Computed values

crystal  symmetry  system  method  onset of empty d states above EC in HSE06-based G0W0 [eV]
Cu2NiSiO6  R3  start: HSE06  spin-polarised G₀W₀@HSE06  0.00
Cu2ZnMn(AsO4)2  C2/m, no. 12  start: HSE06  spin-polarised G₀W₀@HSE06  3.67
NiN2O2F4  Pnnm, no. 58  -  spin-polarised G₀W₀@HSE06  4.39
MgMn2F6  P4_2/mnm, no. 136  start: HSE06  spin-polarised G₀W₀@HSE06  2.35
Ge2TcO6  P-31m, no. 162  start: HSE06  spin-polarised G₀W₀@HSE06  0.00
Cu2NiO4  C2/c  -  spin-polarised G₀W₀@HSE06  0.00
Li5Nb2O8  P1, no. 1  start: HSE06  spin-polarised G₀W₀@HSE06  3.63
FeF3  Cmcm, no. 63  start: HSE06  spin-polarised G₀W₀@HSE06  0.00
HgNi3O4  P-3m1, no. 164  start: HSE06  spin-polarised G₀W₀@HSE06  3.44